Computed values

With r2SCAN+rVV10, we obtain for the reaction In-O + HBr → In-Br + H-O of one molecule with one In-O bond in amorphous-phase InGaZnO<sub>4</sub> (typical In–O bond of 2.2 Å, with 5 O around the attacked In and 2 Zn plus 2 In on the leaving O, at angles of 103°, 104° and 105° to the bond, after reaction) (remark: a learned potential made the glass; other bonds change too; the molecule falls apart with no barrier) a distance from the attacked In to the leaving O of 3.80 Å, a distance from the attacked In to the molecule's Br of 2.71 Å, a distance from the molecule's Br to the transferred H of 3.04 Å and a distance from the leaving O to the transferred H of 0.98 Å.